DFT results

neutral Ar atom interacting with a neutral Cr atom in vacuum, lowest electronic state found, head-on collision, vs. center-of-mass energy by scalar-relativistic CCSD(T) (remark: not checked against measurements) => distance of closest approach at 1 eV 2.163 Å, distance of closest approach at 3 eV 1.857 Å, distance of closest approach at 30 eV 1.244 Å, distance of closest approach at 100 eV 0.933 Å, distance of closest approach at 300 eV 0.706 Å, distance of closest approach at 1000 eV 0.4781 Å
neutral Si atom interacting with a neutral Ge atom in vacuum, lowest electronic state found, head-on collision, vs. center-of-mass energy by scalar-relativistic MP2 (remark: not checked against measurements) => distance of closest approach at 1 eV 1.660 Å, distance of closest approach at 3 eV 1.579 Å, distance of closest approach at 10 eV 1.412 Å, distance of closest approach at 30 eV 1.186 Å, distance of closest approach at 100 eV 0.909 Å, distance of closest approach at 300 eV 0.693 Å
neutral Mg atom interacting with a neutral Sb atom in vacuum, lowest electronic state found, head-on collision, vs. center-of-mass energy by scalar-relativistic r2SCAN (remark: not checked against measurements) => distance of closest approach at 1000 eV 0.527 Å
neutral S atom interacting with a neutral Tl atom in vacuum, lowest electronic state found, head-on collision, vs. center-of-mass energy by scalar-relativistic MP2 (remark: not checked against measurements) => distance of closest approach at 300 eV 0.849 Å, distance of closest approach at 1000 eV 0.610 Å